DFT results

DFT (r2SCAN) run on tetragonal Rb3Cr(O2)4 (space group I-42m) finished: heat of formation = -1.26 eV atom⁻¹
DFT (r2SCAN) run on monoclinic Fe2CoNi8 (space group C2/m) finished: principal component of the electric field gradient at the iron site = 0.17 ×10²¹ V/m², electric field gradient asymmetry η at the iron nucleus = 0.65, principal component of the electric field gradient at the cobalt site = -1.64 ×10²¹ V/m², electric field gradient asymmetry η at the cobalt nucleus = 0.19, abs(C_Q) for Co = 16.6 MHz, highest-frequency Co NQR line = 3.55 MHz
DFT (r2SCAN) run on hexagonal VCrRh6 (space group P-6m2) finished: V/N = 13.4 A^3/atom
r²SCAN+rVV10 run on monoclinic Tl2Ag2PuSe4 (space group C2/m) finished: Pu-site μ_spin magnitude (incl. SOC) = 4.09 μ_B
hybrid DFT (HSE06) run on cubic Ni2TiGe (space group Fm-3m) finished: calculated electronic band gap = 0.00 eV
hybrid DFT (HSE06) run on monoclinic NaVF4 (space group P21/c) finished: largest absolute integrated magnetization in any V atomic sphere = 1.50 μ_B
DFT (r2SCAN) run on orthorhombic Sr3RhGe3 (space group Cmcm) finished: ρλ along the worst axis = 152 ×10⁻¹⁶ Ω m²
r²SCAN+rVV10 run on rhombohedral YbPb2P2 (space group R-3m) finished: lightness (L*) = 68, CIELAB a* = 3, b* coordinate in CIELAB colour space = -3, chroma C* = 4